Simulation summary

monoclinic Ba8Ag2AsP [C2/m] | r2SCAN | calculated density: 3.797 g/cc | mean nearest-neighbor separation: 3.217 angstrom | unit-cell parameter a: 15.87 angstrom | lattice constant b: 9.453 angstrom | unit-cell parameter c: 11.41 angstrom | lattice parameter β (conventional cell): 133.5 degrees
trigonal CsRb3Na2As2 [P3m1] | HSE06 | calculated density: 3.215 g/cc | mean nearest-neighbor separation: 3.391 angstrom | unit-cell parameter a: 5.428 angstrom | unit-cell parameter c: 11.84 angstrom | average distance d_avg from Rb to the 11 nearest atoms: 3.717 angstrom | average distance d_avg from Cs to the 11 nearest atoms: 3.815 angstrom
Ba2Mg2SiGe [Pmc21] | r2SCAN | calculated density: 4.180 g/cc | mean nearest-neighbor separation: 3.023 angstrom | unit-cell parameter a: 4.788 angstrom | average distance d_avg from Si to the 4 nearest atoms: 2.900 angstrom | average distance d_avg from Ge to the 4 nearest atoms: 2.921 angstrom
orthorhombic TiVNi2Si2Ge2 [Fmmm] | r2SCAN | calculated density: 6.715 g/cc | mean nearest-neighbor separation: 2.523 angstrom | unit-cell parameter a: 6.939 angstrom | lattice constant b: 7.328 angstrom | unit-cell parameter c: 8.123 angstrom | average distance d_avg from Si to the 12 nearest atoms: 2.643 angstrom
triclinic NbV3S12 [P1] | rev-vdW-DF2 | calculated density: 3.772 g/cc | mean nearest-neighbor separation: 2.248 angstrom | unit-cell parameter a: 4.837 angstrom | lattice constant b: 6.536 angstrom | unit-cell parameter c: 8.836 angstrom | average distance d_avg from Nb to the 8 nearest atoms: 2.518 angstrom
monoclinic Nb3VO8 [C2/m] | r2SCAN | calculated density: 4.670 g/cc | mean nearest-neighbor separation: 1.874 angstrom | unit-cell parameter a: 8.903 angstrom | lattice constant b: 5.932 angstrom | unit-cell parameter c: 6.163 angstrom | lattice parameter β (conventional cell): 90.91 degrees
monoclinic PdPtSe4 [P21/c] | PBEsol | calculated density: 8.876 g/cc | mean nearest-neighbor separation: 2.535 angstrom | unit-cell parameter a: 6.142 angstrom | lattice constant b: 6.133 angstrom | unit-cell parameter c: 6.132 angstrom | lattice parameter β (conventional cell): 90.61 degrees
monoclinic Ba2CaPbSe4 [P2/m] | r2SCAN | calculated density: 5.410 g/cc | mean nearest-neighbor separation: 3.123 angstrom | unit-cell parameter a: 7.760 angstrom | lattice constant b: 4.496 angstrom | unit-cell parameter c: 7.815 angstrom | lattice parameter β (conventional cell): 109.4 degrees
Sb4In2Se3S5Cl2 [P1] | PBEsol (remark: doubtful) | calculated density: 5.375 g/cc | mean nearest-neighbor separation: 2.690 angstrom
Ba3FeSn2O9 [P-3m1] | r2SCAN | calculated density: 6.963 g/cc | mean nearest-neighbor separation: 2.175 angstrom | unit-cell parameter a: 5.755 angstrom | unit-cell parameter c: 7.061 angstrom | average distance d_avg from Ba to the 12 nearest atoms: 2.880 angstrom
monoclinic FeMn2Pd2Ni3 [P2/m] | r2SCAN (remark: not the ground state) | calculated density: 8.876 g/cc | mean nearest-neighbor separation: 2.575 angstrom | unit-cell parameter a: 4.397 angstrom | lattice constant b: 2.768 angstrom | unit-cell parameter c: 8.774 angstrom | lattice parameter β (conventional cell): 103.7 degrees
Ti2BiSb [P21] | r2SCAN | calculated density: 8.598 g/cc | mean nearest-neighbor separation: 2.821 angstrom | unit-cell parameter a: 5.481 angstrom | lattice constant b: 5.480 angstrom | unit-cell parameter c: 5.486 angstrom | lattice parameter β (conventional cell): 91.40 degrees
Hf2Cu2GeSiBiSb [I212121] | r2SCAN | calculated density: 10.08 g/cc | mean nearest-neighbor separation: 2.696 angstrom | unit-cell parameter a: 5.402 angstrom | lattice constant b: 5.414 angstrom | unit-cell parameter c: 20.62 angstrom | average distance d_avg from Sb to the 8 nearest atoms: 2.809 angstrom
beta-Zn2V2O7 [C2/m] | PBEsol | calculated density: 4.326 g/cc | mean nearest-neighbor separation: 1.770 angstrom | unit-cell parameter a: 6.425 angstrom | lattice constant b: 8.508 angstrom | unit-cell parameter c: 4.988 angstrom | lattice parameter β (conventional cell): 104.0 degrees
rhombohedral BaSr3O3 [R3m] | r2SCAN | calculated density: 3.823 g/cc | mean nearest-neighbor separation: 2.449 angstrom | unit-cell parameter a: 8.238 angstrom | unit-cell parameter c: 9.938 angstrom | average distance d_avg from Ba to the 3 nearest atoms: 2.555 angstrom | average distance d_avg from Sr to the 3 nearest atoms: 2.435 angstrom
triclinic Mg2Zn3S2O3 [P1] | HSE06 | calculated density: 3.976 g/cc | mean nearest-neighbor separation: 2.054 angstrom | unit-cell parameter a: 4.965 angstrom | lattice constant b: 5.971 angstrom | unit-cell parameter c: 6.033 angstrom | average distance d_avg from O to the 4 nearest atoms: 2.009 angstrom
orthorhombic NbV2Ru6Zn3 [Immm] | r2SCAN | calculated density: 10.10 g/cc | mean nearest-neighbor separation: 2.579 angstrom | unit-cell parameter a: 4.263 angstrom | lattice constant b: 6.025 angstrom | unit-cell parameter c: 12.78 angstrom | average distance d_avg from Nb to the 8 nearest atoms: 2.659 angstrom
tetragonal Ca3ZnIn4N4 [I4mm] | r2SCAN | calculated density: 5.497 g/cc | mean nearest-neighbor separation: 2.133 angstrom | unit-cell parameter a: 5.065 angstrom | unit-cell parameter c: 16.51 angstrom | average distance d_avg from Ca to the 5 nearest atoms: 2.499 angstrom | average distance d_avg from Zn to the 5 nearest atoms: 2.466 angstrom
La4AlIn3O4 [I4mm] | r2SCAN | calculated density: 5.827 g/cc | mean nearest-neighbor separation: 2.603 angstrom | unit-cell parameter a: 5.753 angstrom | unit-cell parameter c: 17.07 angstrom | average distance d_avg from In to the 4 nearest atoms: 3.125 angstrom | average distance d_avg from Al to the 4 nearest atoms: 3.055 angstrom
triclinic Ba2MnNiAs2N [P1] | r2SCAN (remark: doubtful) | calculated density: 5.960 g/cc | mean nearest-neighbor separation: 2.308 angstrom | mean nearest-neighbour distance of Ni: 1.819 angstrom | mean nearest-neighbour distance of Mn: 1.802 angstrom
monoclinic InGa5Al4P6Sb4 [Cm] | r2SCAN | calculated density: 4.263 g/cc | mean nearest-neighbor separation: 2.451 angstrom | unit-cell parameter a: 33.55 angstrom | lattice constant b: 4.093 angstrom | unit-cell parameter c: 7.076 angstrom | lattice parameter β (conventional cell): 94.06 degrees
monoclinic Fe2RuNi2Cu [C2] | PBEsol | calculated density: 9.710 g/cc | mean nearest-neighbor separation: 2.484 angstrom | unit-cell parameter a: 4.345 angstrom | lattice constant b: 7.528 angstrom | unit-cell parameter c: 4.367 angstrom | lattice parameter β (conventional cell): 109.5 degrees
monoclinic Hf2Zr2Se4Te3S [Cm] | r2SCAN+D3(BJ) | calculated density: 6.463 g/cc | mean nearest-neighbor separation: 2.693 angstrom | unit-cell parameter a: 26.63 angstrom | lattice constant b: 3.824 angstrom | unit-cell parameter c: 6.609 angstrom | lattice parameter β (conventional cell): 104.1 degrees
orthorhombic TiW2Al9 [Fmmm] | r2SCAN | calculated density: 6.065 g/cc | mean nearest-neighbor separation: 2.672 angstrom | unit-cell parameter a: 5.365 angstrom | lattice constant b: 8.338 angstrom | unit-cell parameter c: 16.12 angstrom | average distance d_avg from Ti to the 12 nearest atoms: 2.769 angstrom